{"formula": "TiP", "sg": "P63/mmc", "xc": "RPBE//rev-vdW-DF2", "remark": "not checked against measurements", "harmonic formation enthalpy at 298 K relative to solid Ti and black P [eV/atom]": -1.183}
{"formula": "two H at a single O vacancy site in amorphous In Zn oxide with In and Zn in the atomic ratio 1:3", "case": "7 electron-trapping sites sampled, Fermi level at the CBM", "xc": "HSE06 (relaxed in HSE06)", "remark": "a learned potential made the glass; not checked against measurements", "site fraction with stable q = +2 [%]": 100}
{"formula": "gallium(III) arsenide", "case": "(V_As–H_i) defect complex, charge -1, spin 1/2, about C1 symmetry, nucleus: As with 4 Ga at 2.44 to 2.49 Å, 2.49 Å from the atom with the most spin", "xc": "HSE06", "remark": "this charge is never the stable one", "⁷⁵As nuclear quadrupole coupling constant [MHz]": -20.2, "quadrupolar asymmetry parameter ηQ": 0.76, "Voronoi spin population of the atom [electrons]": 0.078, "l = 0 projected spin population in the atom's PAW sphere [electrons]": 0.008, "p-projected spin magnetization within the atom's PAW sphere [electrons]": 0.033, "d-orbital spin population in the atom's PAW sphere [electrons]": 0.002}
{"formula": "one nickel atom incorporated on the aluminum sublattice of CoAl at 4.1 Å below the Al/Co-terminated (110) face", "xc": "rev-vdW-DF2", "remark": "this method missed its lab check on pure metals", "substitutional incorporation energy of Ni from its ferromagnetic elemental solid, with the displaced Al placed in solid Al [eV]": 1.78}
{"formula": "the reaction HCN* → CH* + N* on Co(0001)", "xc": "r2SCAN+rVV10//rev-vdW-DF2", "remark": "the same calculation in rev-vdW-DF2 missed its lab check", "activation energy (Ea) relative to the adsorbed reactant state [eV]": 1.70, "transition-state energy relative to the gas-phase reactant [eV]": -0.38}
{"formula": "Co at the Σ5 (210)[001] symmetric tilt grain boundary of Ir (fcc)", "case": "Ir-site substitution, solute areal density 3.03 nm⁻²", "xc": "PBEsol", "Co solute magnetic moment [Bohr magnetons]": 1.34}
{"formula": "hydroxylated (101) surface of α-cristobalite SiO2 with 4.9 single silanol groups nm⁻²", "case": "etch step (*O)2SiF2 + HF(g) → (*O)SiF3 + *OH (HF breaking the Si-O back bond, with a neighbouring group of the surface as the proton's relay; once the site has reacted with 1 HF), surface area of 1.63 nm² per cell", "xc": "rev-vdW-DF2//r2SCAN+rVV10", "remark": "not checked against measurements", "E_ads of the reactant prior to reaction (more negative = stronger binding) [eV]": -0.55, "reaction energy from the separated reactants to the product [eV]": -0.42}
{"formula": "amorphous Si36O75H6 cell representing SiO2 with one OH per six silicon atoms", "case": "reaction Si-O + H2 → Si-H + H-O of one molecule with one Si-O bond, lowest value found among bonds of this type", "xc": "r2SCAN+rVV10", "remark": "this method missed its lab check on reaction energies; the glass is a bond-switching model", "ΔEr with respect to the isolated gas molecule and the empty glass host (exothermic if < 0) [eV]": 0.58}
{"formula": "a-InGaZnO4 (6.9 OH/nm²)", "case": "Si atom (in SiH3; bonded to 3 H, and to O of the surface) of the adsorbed product of the step O-H* + SiH3(NiPr2) → O-SiH3* + HNiPr2, θ = 0.86 nm⁻²", "xc": "PBEsol ΔSCF on r2SCAN+rVV10 geometries", "remark": "not checked against measurements; one small patch, and a learned potential made the glass; the surface is metastable, as it has a lower form; the product may have lower forms", "Si 2p3/2 photoelectron binding-energy shift ΔEb, taking Si bonded to 3 H and N in gaseous SiH3(NiPr2) as zero [eV]": -0.48}
{"formula": "gaseous MoCp(CO)2⁻", "case": "singlet, anion of: dicarbonyl(cyclopentadienyl)molybdenum", "xc": "ωB97X-D3(BJ)", "E_ZPE [eV]": 2.777}
{"formula": "Hf-substituted perovskite SrTiO3 (1 Hf on Ti sites per 4 formula units)", "case": "(001)-oriented film under +1% epitaxial strain, P1 symmetry, pseudocubic axes a ≤ b, monodomain at 0 K and fixed strain", "xc": "r2SCAN+rVV10 with PBEsol's Born charges and ε∞", "remark": "this method missed its lab check; for one orientation of the dopants; seems to include a switch that may be irreversible; the cell is polar, so this may be a frozen ferroelectric's response; r2SCAN+rVV10 missed a lab check of how strain shifts anatase's soft mode; omits the quantum motion that keeps real SrTiO3 non-polar", "change in out-of-plane polarization from 0 to 1 MV/cm, for the softer sign of the field [μC/cm²]": 25.26, "energy stored per unit volume at a through-thickness field of 1 MV/cm of the softer polarity [J/cm³]": 7.28}
{"formula": "a-Al2O3 (7.2 OH/nm²)", "case": "reaction C2H6ClOSi* + H* → C2H7ClOSi at a full inhibitor layer of dichlorodimethylsilane (bound by SiMe2Cl2 + H* → SiC2H6Cl* + HCl; 3.6 per nm²), A = 1.11 nm² per cell", "xc": "transition-state theory on optB88-vdW//r2SCAN+rVV10", "remark": "r2SCAN+rVV10 missed its lab check on layers' densities and losses; one patch of a glass that a learned potential made; the slab has a lower form", "Arrhenius parameter Ea for the forward rate constant at 250 °C [eV]": 0.52, "log10 k_fwd (k_fwd in s⁻¹) at 250 °C": 7.8, "base-10 logarithm of the reverse rate coefficient in s⁻¹ at 250 °C": 12.1, "−kB d ln k_des/d(1/T) of the gaseous product at 250 °C [eV]": 0.78, "log10 k in s⁻¹ for the product desorption step at 250 °C": 11.2}
{"formula": "reaction Ru(PhEt)(chd)* → Ru(chd)* + PhEt* on Ru(0001) precovered with 10.1 H per nm²", "case": "1.59 nm² cell, PhEt: ethylbenzene, chd: 1,3-cyclohexadiene", "xc": "RPBE//rev-vdW-DF2", "remark": "the search may have missed a lower arrangement of the layer; the path may rise further; only an estimate, as no saddle converged; the reactant is unbound in this method, so this means little", "activation energy (Ea) relative to the adsorbed reactant state [eV]": 1.51}
{"formula": "La on Al's site in a stack of amorphous Al2O3 between W(110) electrodes with 6.2 more O per nm²", "case": "site in the amorphous Al2O3 film with 5 O bonds, 9.5 Å from the electrode's outermost plane at interface 1, 8.8×10¹³ cm⁻²", "xc": "LAK", "remark": "one site in one model; includes a wider rearrangement of the stack; not checked against measurements", "formation energy at the electrode's Fermi level (against double hcp La and fcc Al) [eV]": -0.79}
{"formula": "a 5-atom Mo cluster on bare monoclinic HfO2(-111)", "case": "lowest form found, unreacted with the surface", "xc": "PBEsol", "remark": "the same calculation in r2SCAN+rVV10 missed its lab check; rests on an intact structure that is metastable against reacting with the surface", "cluster binding energy per atom vs. separated adatoms on the surface (positive = bound) [eV]": 3.23}
{"formula": "H⁺ bonded to O at the 180° (21-30) domain wall in wurtzite ZnO", "case": "kinked IDB*, kink spacing 2½ cells, migrating by kink motion, charge state +1, one defect per 89 Å² of wall", "xc": "r2SCAN+rVV10", "remark": "not checked against measurements; the defect partly reverses its neighbours; uncorrected for its images' field, which can attract the wall", "binding energy of the defect to the domain wall, positive for attraction [eV]": 0.401, "absolute value of the defect energy difference between the two domains [eV]": 0.000}
{"formula": "aqueous speciation reaction [TaO(OH)3(H2O)2] + C7H6O2 = [Ta(C7H5O2)(OH)4(H2O)] + H2O", "case": "ligand, in any protonation state: benzoate", "xc": "ωB97M-V/SMD//B3LYP-D4 with 12 explicit outer waters", "remark": "not checked against measurements, and ωB97M-V/SMD's mean absolute error on binding constants is 1.8 log units", "log K at 25 °C": 2.9, "standard Gibbs free energy of reaction at 25 °C [kJ mol⁻¹]": -16.8}
{"formula": "MoOCl3 + CO → MoCl3 + CO2 (O transfer, gas phase)", "xc": "r2SCAN-D4//ωB97X-D3(BJ)", "remark": "the same calculation in ωB97M-V missed its lab check on activation energies", "activation enthalpy at 298 K relative to the separated reactants on the doublet surface [kJ mol⁻¹]": 93.7}
{"formula": "a single Mo adatom on W(110) with Pb in a quarter of its top layer", "xc": "r2SCAN+rVV10", "remark": "not checked against measurements; the adatom is metastable, as it's lower once it enters or rearranges the surface; the added element's arrangement is assumed", "activation energy for adatom hopping along the easiest direction [eV]": 1.779, "adatom–substrate atom exchange barrier [eV]": 1.652}
{"formula": "disilicon dinitride oxide", "sg": "Cmc2_1", "case": "Cu_Si defect, lowest-energy structure taken separately for each charge", "xc": "HSE06", "remark": "not checked against measurements", "relaxation volume at charge -3, Fermi level at the top of the valence band [Å3]": 16.9, "relaxation volume in charge state -3 with the Fermi level at the conduction band minimum [Å3]": -10.9, "gradient of formation energy against tensile biaxial strain, (001) plane, charge -3, p-type limit (EF at VBM) [meV/%]": -255, "linear coefficient of E_f(ε) for uniaxial stress in the [100] direction, ε > 0 in tension, charge state -3, εF at the VBM [meV/%]": -138}
{"formula": "the gas-phase dissociative ionization e⁻ + MgCl(OSiMe3) → Mg(OSiMe3) + Cl⁺ + 2 e⁻", "xc": "ωB97M-V//ωB97X-D3(BJ)", "remark": "not checked against measurements", "reaction threshold energy from thermochemistry at 0 K [eV]": 17.85}
{"formula": "O_3≡Si• defect near the SiO2/Si(001) interface (model 2)", "case": "2.6 Å into the amorphous SiO2 from interface 1, total charge 0, reaction: Si-H + H2O → Si-OH + H2", "xc": "r2SCAN+rVV10 + transition-state theory with a kT/h prefactor", "remark": "one path at one site in one model; not checked against measurements", "lg(kf/s⁻¹), ZPE-corrected, at 125 °C": -7.8, "lg(kf/s⁻¹), ZPE-corrected, at 400 °C": 0.9}
{"formula": "formation of the WCl4⁺/O⁻ ion pair in electron collisions with free WOCl4 molecules", "xc": "ωB97M-V//ωB97X-D3(BJ)", "remark": "not checked against measurements", "reaction threshold energy from thermochemistry at 0 K [eV]": 12.60}
{"formula": "single gas-phase pair of neutral O and Ar atoms", "case": "lowest-energy state found, with respect to the isolated atoms", "xc": "scalar-relativistic Hartree-Fock", "remark": "not checked against measurements", "interatomic potential at 0.35 Å [eV]": 961.8, "interatomic potential at 0.4 Å [eV]": 697.8, "interatomic potential at 0.45 Å [eV]": 525.1, "interatomic potential at 0.5 Å [eV]": 404.6, "interatomic potential at 0.6 Å [eV]": 237.8, "interatomic potential at 0.7 Å [eV]": 134.4}